With r2SCAN ΔSCF on r2SCAN+rVV10 geometries, we obtain for a Zr atom (in C4H11N2Zr; bonded to 2 N and C, and to 2 O of the surface) of the adsorbed product of the step O-Zr(NMe2)3* → O-Zr(NMe2)(NMeCH2)* + HNMe2 (earlier: Zr(NMe2)4 binds at O-H and loses NMe2 as HNMe2) on hydroxylated monoclinic ZrO2(-111), with 4.5 bridging OH per nm² (coverage 0.75 per nm²) (remark: not checked against measurements; the product may have lower forms; less sure for a transition metal in a compound) a zirconium 3d5/2 core-level binding energy shift relative to Zr with 4 N neighbours in gaseous Zr(NMe2)4 of -0.21 eV, an initial-state part of the Zr 3d5/2 shift (relative to Zr bonded to 4 N in gaseous Zr(NMe2)4) of 0.66 eV and a final-state (screening) part of the Zr 3d5/2 shift (relative to Zr bonded to 4 N in gaseous Zr(NMe2)4) of -0.87 eV.